Simulation summary

At the EAM (force field) level, Fe2Pd3Au in P4/mmm shows a bulk modulus B_0 of 171 GPa. According to PET-OMat-S (machine-learned potential), W2CoRuCu3Ni in C2/m, monoclinic has a bulk modulus B_0 of 217 GPa. According to PET-OMat-S (machine-learned potential), Co2AgAl in P-6m2, hexagonal has a bulk modulus B_0 of 129 GPa. According to PET-OMAD-S (machine-learned potential), ZnInGa in C2/m, monoclinic has a bulk modulus B_0 of 55 GPa. At the MACE-MPA-0 (machine-learned potential) level, Ti3CuAl2 in P2/m, monoclinic shows a bulk modulus B_0 of 117 GPa. At the PBEsol level, CoCuInSb in Pmn21, orthorhombic shows a bulk modulus B_0 of 118 GPa. At the rev-vdW-DF2 level, scandium sesquiselenide (Sc2Se3) in P-3m1, trigonal shows a bulk modulus B_0 of 34 GPa. At the MACE-MPA-0 (machine-learned potential) level, CsVS3 in P-1, triclinic (remark: doubtful: it relaxed to a cell whose proportions differ from the given one's by over 8%) shows a bulk modulus B_0 of 22 GPa. At the PET-MAD-S 1.6 (machine-learned potential) level, RbNaPb2As2 in Cm, monoclinic shows a bulk modulus B_0 of 24 GPa. According to PET-OMat-S (machine-learned potential), YIr3Al2 in P6/mmm, hexagonal has a bulk modulus B_0 of 172 GPa. At the PET-OMat-S (machine-learned potential) level, CuGeAsSe in R3m, rhombohedral shows a bulk modulus B_0 of 60 GPa. At the PET-OMat-S (machine-learned potential) level, Sn3Ge3SeS3Te2 in Cm, monoclinic shows a bulk modulus B_0 of 28 GPa.